Calculated properties

Calculations on neutral V_Si (next to 7 Nb, 1 Pt and 1 Si) in Nb₂PtSi₂ (C2/m, #12) (30-atom cell) with hybrid DFT (HSE06) yield a density of states within about 0.4 eV of the Fermi level of 0.351 states/eV per atom.